Calculated properties

[optB88-vdW//r2SCAN+rVV10] amorphous HfO2 surface bearing 6.7 OH groups per nm², reaction SiMe3Cl → SiMe3* + Cl* (SiMe3Cl = chlorotrimethylsilane), 1.19 nm² supercell (remark: r2SCAN+rVV10 missed its lab check on barriers; a lower path may exist; one patch of a glass that a learned potential made): activation barrier (from the adsorbed state) = 1.03 eV, transition-state energy (relative to the separated reactants) = 0.09 eV
[rev-vdW-DF2] solid C8H12Si (SMILES C=C[Si](C=C)(C=C)C=C), crystalline molecular solid, Pbca phase, Z = 8 per primitive cell: mean Si-C bond length = 1.873 Å, shortest intermolecular C-H contact = 2.82 Å, shortest intermolecular H-H contact = 2.33 Å, shortest intermolecular Si-H contact = 3.39 Å
[r2SCAN] amorphous In-Zn oxide (In:Zn = 2:1), In atom (neighbours O at 2.12, 2.15, 2.16, 2.17 and 2.19 Å; nearest metal Zn at 3.05 Å; 4.79 Å from the defect) at an O vacancy (charge +1; the missing O was bonded to 2 In and 1 Zn; nearest metals Zn at 2.0 Å, In at 2.0 Å, In at 2.0 Å, In at 3.6 Å and Zn at 3.6 Å) (remark: a learned potential made the glass; the structure isn't a minimum in HSE06; it may ionize in a larger cell; this form is never the stable one in HSE06): net s spin on the atom (in its PAW sphere) = 0.002 electrons, net p spin on the atom (in its PAW sphere) = 0.000 electrons, net d spin on the atom (in its PAW sphere) = 0.000 electrons
[ωB97M-V/C-PCM//B3LYP-D4] aqueous GeF3-OSiH3 + HCl reaction (Ge–O cleavage, SiGe oxide cluster model), reactants plus 3 explicit H2O, preformed etchant complex conc. 1 M, associative mechanism (remark: this method missed its lab check): Gibbs energy of the reactant complex relative to the separated reactants (25 °C) = 45.6 kJ/mol, Gibbs energy of the first intermediate relative to the separated reactants (adduct, 25 °C) = -17.3 kJ/mol, Gibbs energy of the second transition state relative to the separated reactants (Ge-O forms and H transfer, 25 °C) = -11.5 kJ/mol, Gibbs energy of the second intermediate relative to the separated reactants (adduct, 25 °C) = -26.5 kJ/mol, Gibbs energy of the third intermediate relative to the separated reactants (adduct, 25 °C) = -42.6 kJ/mol, Gibbs energy of the fourth intermediate relative to the separated reactants (adduct, 25 °C) = -7.6 kJ/mol
[RPBE//r2SCAN+rVV10] Si(001) surface with a 2×1 surface unit cell and Cl termination, reaction H(g) + Cl* → HCl(g) (abstraction by a radical) at a surface Si atom, 2.36 nm² surface cell (remark: r2SCAN+rVV10 missed its lab check on barriers): activation barrier (from the adsorbed state) = 0.18 eV, transition-state energy (relative to the separated reactants) = 0.26 eV, reverse barrier (from the adsorbed products) = 0.94 eV, overall barrier (largest rise from any state to a later one, desorption included) = 0.26 eV
[ωB97M-V//ωB97X-D3(BJ)] ionizing collision of an electron with a free MoO2HCl molecule producing MoO2H + Cl⁺ + 2e (remark: not checked against measurements): thermochemical threshold energy at 0 K = 17.41 eV
[r2SCAN] zinc-blende SiGe [F-43m], Rh on Si's site, an ordered alloy, net spin 0 μB at charge +1 and 1 μB at charge 0 (remark: the same atoms are lower as another defect; the carrier changes its orbital on the way; from an extrapolated curve; such barriers missed their lab check, and real ones can be far lower): classical capture barrier from the configuration-coordinate curves (electron capture at charge +1) = 0.23 eV, classical capture barrier from the configuration-coordinate curves (hole capture at charge 0) = 0.13 eV
[optB88-vdW//r2SCAN+rVV10] bare TiN(100), reaction Ru(EtCp)(dmpd) → Ru(dmpd)* + EtCp* (Ru(EtCp)(dmpd) = (2,4-dimethylpentadienyl)(ethylcyclopentadienyl)ruthenium) at a full inhibitor layer of butanal (bound by butanal → C4H7O* + ½ H2; 5.6 per nm²), 1.78 nm² cell (remark: not checked against measurements; a surface atom is drawn up, over an unknown barrier; from a constrained structure, not a true saddle): transition-state energy (relative to the separated reactants) = 6.05 eV, activation barrier (from the adsorbed state) = 6.90 eV, shift of the transition-state energy by the inhibitor (inhibited less uninhibited surface, each at its best site) = 5.86 eV